First-principles data

Crystal & Symmetry & System & Functional & Remark & Result \\
\hline
Br5 Cs1 Sn2 & I4/mcm & +3% [110] uniaxial strain & DFT (PBEsol) & doubtful & hole effective mass m$_h$* harmonically averaged over directions 1.677 m₀ \\
Cu2 Mg4 Pd1 & R$\bar{3}$m & - & MACE-MPA-0 (machine-learned potential) & - & atomic volume 17.7 Å³/atom \\